Simulation summary

We ran TPSS on PdNiGeSi (Pmn21) and found that its density of states within about 0.2 eV of the Fermi level is 0.258 states/eV per atom.
When bcc iron (Im-3m) is calculated with DFT (r2SCAN), the density of states within about 0.2 eV of the Fermi level is 0.749 states/eV per atom, the mean Fermi velocity is 4.411 10⁵ m/s, the spin polarisation near the Fermi level is -67.59 % and the largest spin moment on one atom is 2.691 μB. In the lab, it shows an ordered moment of 2.2 μB (for Fe, polarized neutron diffraction).